Calculations on SrZr(PO4)2 [C2/m] with r²SCAN yield a principal EFG component Vzz at the Sr site of -6.18 ×10²¹ V/m², a strontium electric field gradient (EFG) asymmetry parameter of 0.72, an absolute value of the nuclear quadrupole coupling constant of strontium of 45.6 MHz, a highest Sr NQR frequency of 7.26 MHz, a principal EFG component Vzz at the Zr site of -8.76 ×10²¹ V/m² and a zirconium electric field gradient (EFG) asymmetry parameter of 0.37.